Computed values

* NaGaO2 [P63/mmc], on the lattice of CuGaO2: r2SCAN average nearest-neighbor distance 1.932 Å, mean Na-site bond distance (CN = 2) 1.924 Å
* Sc₄CAs₂ [I4/mmm], lattice parameters set to Sc₄CSb₂ values: r2SCAN average nearest-neighbor distance 2.478 Å, mean As-site bond distance (CN = 9) 3.088 Å
* BiGaWO6 [P312]: HSE06 (remark: doubtful: two programs disagree under PBEsol) average nearest-neighbor distance 1.976 Å, mean W-site bond distance (CN = 6) 1.918 Å
* CoCu₃Pt₄ [P4/mmm], lattice parameters set to CoCu₃Al₄ values: r2SCAN average nearest-neighbor distance 2.530 Å, mean Pt-site bond distance (CN = 14) 2.702 Å
* beta-Ga₂Se₃, ε = +2% along [001], all other strain components zero: r2SCAN average nearest-neighbor distance 2.392 Å, shortest bond length from Se to its first coordination sphere 2.339 Å, longest Se–neighbour distance in the first coordination sphere 2.481 Å
* TiV₂N [P4/nmm], lattice parameters set to ZrV₂N values: r2SCAN average nearest-neighbor distance 2.138 Å, mean Ti-site bond distance (CN = 5) 2.224 Å
* GeIn₄STe₆ [P3̄m1], -3% biaxial (0001) strain at constant perpendicular cell length: r2SCAN+rVV10 average nearest-neighbor distance 2.847 Å, shortest bond length from Ge to its first coordination sphere 2.901 Å, longest Ge–neighbour distance in the first coordination sphere 2.901 Å
* Y₅Se₄S [I4/mmm], lattice parameters set to La₅Se₄S values: r2SCAN average nearest-neighbor distance 2.912 Å, mean Y-site bond distance (CN = 6) 3.044 Å
* famatinite Cu₃SbS₄ [I4̄2m], ε = +1% along [001], all other strain components zero: r2SCAN average nearest-neighbor distance 2.315 Å, shortest bond length from Sb to its first coordination sphere 2.445 Å, longest Sb–neighbour distance in the first coordination sphere 2.445 Å
* Fe₃Ni [Immm], lattice parameters set to Fe₃Pt values: PBEsol average nearest-neighbor distance 2.506 Å, mean Ni-site bond distance (CN = 14) 2.695 Å
* Bi2Te3-type In₂Te₃, ε = +2.25% along [112̄0], all other strain components zero: r2SCAN+D3(BJ) average nearest-neighbor distance 2.930 Å, shortest bond length from In to its first coordination sphere 2.880 Å, longest In–neighbour distance in the first coordination sphere 3.184 Å
* WMo₃S₆Se₂ [Imm2], shear strain of +3.6% between the [001] and [100] directions: r2SCAN+D3(BJ) average nearest-neighbor distance 2.410 Å, shortest bond length from S to its first coordination sphere 2.387 Å, longest S–neighbour distance in the first coordination sphere 2.424 Å
* Ru₅InAl₄ [P4/mmm], lattice parameters set to Fe₅InAl₄ values: PBEsol average nearest-neighbor distance 2.520 Å, first-shell ⟨d⟩ at the Ru site 2.607 Å
* Rb₂MnH₄ [I4/mmm], lattice parameters set to Rb₂MgH₄ values: PBEsol average nearest-neighbor distance 2.198 Å, mean Mn-site bond distance (CN = 6) 1.986 Å
* TaW7 [C2/m], +1.6% uniaxial strain along [100], other dimensions held: r2SCAN average nearest-neighbor distance 2.753 Å, shortest bond length from W to its first coordination sphere 2.749 Å, longest W–neighbour distance in the first coordination sphere 2.805 Å
* BaAu2 [P6/mmm]: PBEsol (remark: doubtful) average nearest-neighbor distance 2.985 Å, mean Au-site bond distance (CN = 3) 2.755 Å
* KFeSe₂ [C2/c], +1.5% biaxial (001) strain at constant perpendicular cell length: r2SCAN average nearest-neighbor distance 2.626 Å, shortest bond length from K to its first coordination sphere 3.430 Å, longest K–neighbour distance in the first coordination sphere 3.630 Å
* Au2Co2TeO6 [C2/m], +4.5% biaxial strain in the (010) plane, other dimensions held: r2SCAN average nearest-neighbor distance 2.013 Å, shortest bond length from Te to its first coordination sphere 1.927 Å, longest Te–neighbour distance in the first coordination sphere 2.005 Å
* Ag₅Te₂Se [C2/c], +2.4% biaxial (001) strain at constant perpendicular cell length: r2SCAN average nearest-neighbor distance 2.679 Å, shortest bond length from Te to its first coordination sphere 2.766 Å, longest Te–neighbour distance in the first coordination sphere 3.073 Å
* WReS₄, atomically thin sheet: r2SCAN average nearest-neighbor distance 2.388 Å, thickness between the outermost atoms 3.147 Å, cell parameter along the b axis 5.521 Å, mean W-site bond distance (CN = 6) 2.413 Å
* Ru₄Pt [Immm], lattice parameters set to Ru₄Ni values: r2SCAN average nearest-neighbor distance 2.579 Å, mean Pt-site bond distance (CN = 12) 2.669 Å
* Pb4SnSe2Te3 [R-3m], +2.25% biaxial strain in the (0001) plane, other dimensions held: HSE06 average nearest-neighbor distance 3.202 Å, shortest bond length from Sn to its first coordination sphere 3.111 Å, longest Sn–neighbour distance in the first coordination sphere 3.111 Å
* CaC₂ [I4/mmm], +4.5% biaxial (001) strain at constant perpendicular cell length: PBEsol average nearest-neighbor distance 1.689 Å, shortest bond length from C to its first coordination sphere 1.263 Å, longest C–neighbour distance in the first coordination sphere 1.263 Å
* InSbSiTe₄, atomically thin sheet: PBEsol average nearest-neighbor distance 2.894 Å, thickness between the outermost atoms 10.38 Å, a 4.190 Å, mean Si-site bond distance (CN = 6) 2.878 Å